DFT results

Within r2SCAN+rVV10, acetylacetone (enol) adsorbed on clean (100)-oriented TiN surface (lateral cell area: 1.16 nm²) is found to have a shortest distance from the molecule's O to the surface's Ti of 1.99 Å, a shortest distance from the molecule's C to the surface's Ti of 2.27 Å, an adsorption-induced elongation of the molecule's longest-stretched C-O bond of 14 % and a net Bader charge on the adsorbed molecule of -1.17 e. Within r2SCAN+rVV10, methoxo(methyl)bis(methylcyclopentadienyl)hafnium adsorbed on a-TiO2 with an OH site density of 4.1 sites/nm² (lateral cell area: 1.46 nm²) (remark: one patch of a glass that a learned potential made) is found to have a shortest distance from the molecule's O to the surface's Ti of 1.98 Å, a shortest distance from the molecule's Hf to the surface's O of 2.24 Å, an adsorption-induced elongation of the molecule's longest-stretched Hf-O bond of 17 % and a net Bader charge on the adsorbed molecule of 0.15 e.